{"compound": "H/Si₀.₅Ge₀.₅(100)-(2×1) at a coverage of one H on each dimer atom", "system": "etch step (*Ge)(*GeH)(*Si)SiF + HF(g) → (*Ge)(*GeH)SiF2 + *SiH (HF breaking the Si-Si back bond), initial d(Si–F) = 1.61 Å, d(Si–Si) = 2.36 Å, d(Si–Ge) = 2.40 and 2.46 Å at the reacting Si, 2.36 Å bond cleaved, 1.22 nm² supercell", "method": "HSE06-D3(BJ)//r²SCAN+rVV10", "remark": "its k-points omit Γ, so the gap may be too wide; one random arrangement of the alloy", "calculated gap of the thin slab with its surface states (before the step) [eV]": 2.02, "highest occupied level of the slab (before the step, relative to vacuum) [eV]": -5.45, "lowest unoccupied level of the slab (before the step, relative to vacuum) [eV]": -3.44, "calculated gap of the thin slab with its surface states (at the transition state) [eV]": 2.09, "calculated gap of the thin slab with its surface states (with the products adsorbed) [eV]": 2.16}
{"compound": "amorphous In-Ga oxide (In:Ga = 1:1)", "system": "In atom (neighbours O at 2.14, 2.17, 2.18, 2.24, 2.27 and 2.37 Å; nearest metal Ga at 2.99 Å; 3.95 Å from the defect) at an O vacancy (charge +1; the missing O was bonded to 2 In and 1 Ga; nearest metals In at 2.1 Å, In at 2.3 Å, Ga at 3.3 Å, In at 3.4 Å and In at 3.6 Å)", "method": "HSE06 on r²SCAN geometries", "remark": "not checked against measurements; a learned potential made the glass; it may ionize in a larger cell; this method's Ga and In couplings were 30 to 70% too small in two measured radicals; the isotropic part lacks core polarization; this form is never the stable one in HSE06", "isotropic ¹¹⁵In hyperfine coupling [MHz]": 121, "principal ¹¹⁵In hyperfine value (smallest in size) [MHz]": 120, "principal ¹¹⁵In hyperfine value (middle in size) [MHz]": 120, "principal ¹¹⁵In hyperfine value (largest in size) [MHz]": 122}
{"compound": "gaseous HfF4(PMe3)", "system": "name: tetrafluoro(trimethylphosphine)hafnium", "method": "ωB97M-V//ωB97X-D3(BJ)", "root-mean-square radius of the orbital emptied by vertical ionization [Å]": 1.9}
{"compound": "adsorbate-free Si(100) with buckled Si-Si dimers in a p(2×2) arrangement", "system": "Sn atom (in Cl2Sn; bonded to 2 Cl, and to Si of the surface) of reacted SnCl4 (split into Cl2Sn (on Si) and 2 × Cl (on Si)), surface coverage 0.85 nm⁻²", "method": "HSE06 ΔSCF on r²SCAN+rVV10 geometries", "remark": "its lab check passed, but had no case like this; its calibration, in a metal, may not carry over; other products may be lower; less sure, as electrons probably drifted into a level that the hole pulls down", "core-level Sn 3d5/2 binding energy (from the vacuum level of the adsorbate-free surface, calibrated to one measured line) [eV]": 491.98}
{"compound": "the reaction (Cp)* → cyclo[CCHCHCHCH]* + H* on N/Ti-terminated TiN(100)", "method": "rev-vdW-DF2", "C-H distance in the transition state (breaking bond) [Å]": 1.62, "magnitude of the transition state's imaginary frequency (rigid slab) [cm-1]": 546, "net Bader charge on the adsorbate in the transition state [e]": -0.61, "zero-point correction to the forward barrier [eV]": -0.14}
{"compound": "ZnSe", "system": "Sn atom occupying a Se lattice site", "method": "r²SCAN with HSE06 band edges", "remark": "an unsure finite-size correction; may be too deep; the host's gap may be too narrow", "transition level above valence band (+4/+2) [eV]": 0.30, "transition level below conduction band (+4/+2) [eV]": 2.12}
{"compound": "junction formed by inserting 4 atomic layers of (110)-oriented bcc tungsten between two (110) faces of bcc molybdenum", "system": "listed bottom to top, strain ≤ 0.4%, close-packed rows parallel", "method": "r²SCAN + Landauer transport", "remark": "this method missed its lab check on sharp joins of pure metals; an idealized interface", "specific resistance [fΩ m²]": 0.382, "mean electron reflection probability [%]": 30.9, "Landauer conductance per area [×10¹⁵ S/m²]": 0.8075}
{"compound": "aqueous Si-Si bond oxidation reaction Si(OH)F₂-SiH₃ + H₂O₂ (cluster model of silicon)", "system": "extra explicit H2O: 3, etchant: 1 mol/L, reaction type: multistep oxidation", "method": "LC-ωPBE-D3(BJ)/SMD//B3LYP-D4", "remark": "this method missed its lab check", "Gibbs energy barrier at 25 °C (largest rise from the reactants or any minimum reached first) [kJ/mol]": 93.5, "log10 of the Eyring rate per bond in s⁻¹ (25 °C, 1 mol/L of etchant)": -3.6}
{"compound": "methylated a-SiO₂ representing SiOCH, with surface densities of 2.8 nm⁻² for Si-CH₃ and 1.4 nm⁻² for OH", "system": "reaction O-H* + Si2H6 → O-SiH3* + SiH4, lateral cell area: 1.45 nm²", "method": "ωB97M-V//r²SCAN+rVV10 with a CCSD(T) cluster correction", "remark": "r2SCAN+rVV10 missed its lab check on barriers; one patch of a glass that a learned potential made; the slab may have a lower form", "transition-state energy (relative to the separated reactants) [eV]": 1.56}
{"compound": "ZnInGaO₄", "space_group": "R3m, No. 160", "system": "Ce atom occupying a Ga lattice site", "method": "HSE06 hybrid DFT", "remark": "a further charge may be stable; not checked against measurements", "highest stable charge [e]": 1, "lowest stable charge [e]": 0.00}
{"compound": "reaction HMe-amd* → Me-amd* + H* on Co/Si-terminated CoSi(100)", "system": "HMe-amd: N,N'-dimethylacetamidine, Me-amd: N,N'-dimethylacetamidinate", "method": "harmonic transition-state theory on r²SCAN+rVV10//rev-vdW-DF2", "remark": "the same calculation in rev-vdW-DF2 missed its lab check on barriers; the slab's lower magnetic state isn't used", "log10 of the forward rate constant in s⁻¹ (200 °C)": 8.5, "log10 of the forward rate constant in s⁻¹ (300 °C)": 9.5, "log10 of the forward rate constant in s⁻¹ (400 °C)": 10.2, "log10 of the backward rate constant in s⁻¹ (300 °C, per site at unit coverages)": 3.6, "log10 of the reaction probability per collision from the gas (300 °C)": 0.0}
{"compound": "single gas-phase pair of neutral Pb and Bi atoms", "system": "lowest state found, referenced to the free atoms", "method": "scalar-relativistic LDA", "remark": "not checked against measurements", "interaction energy (1 Å apart) [eV]": 448.3, "interaction energy (1.1 Å apart) [eV]": 285.6}
{"compound": "Si transfer from adsorbed SiN(CH₃)₂ to the Ni/Si-terminated NiSi(111) surface to give N(CH₃)₂* and Si*", "method": "RPBE//rev-vdW-DF2", "remark": "not checked against measurements", "reaction energy (each species adsorbed separately) [eV]": -0.48}
{"compound": "4H-SiC", "space_group": "P63mc", "system": "Ti on Si's site next to a vacancy of C, 4H polytype, charge -1, spin 1/2, on the hexagonal site of C and the quasi-cubic site of Si, about Cs symmetry, nucleus: Si with 3 C at 1.89 to 1.92 Å, 2.75 Å from the atom with the most spin, mean of 2 alike", "method": "DD-PBE0 on HSE06 geometries", "net spin on the atom (in its Voronoi cell) [electrons]": 0.156}
{"compound": "AlF₂* → AlF* + F* on Rh(111)", "method": "optB88-vdW//rev-vdW-DF2", "remark": "the same calculation in rev-vdW-DF2 missed its lab check", "activation barrier from the adsorbed reactant [eV]": 1.25}
{"compound": "single gas-phase pair of neutral B and Rh atoms", "system": "lowest unrestricted SCF solution located", "method": "scalar-relativistic r²SCAN", "remark": "spin-contaminated, so the true ground state's may differ", "net number of unpaired spins (0.7 Å apart)": 0.00, "net number of unpaired spins (0.8 Å apart)": 0.00}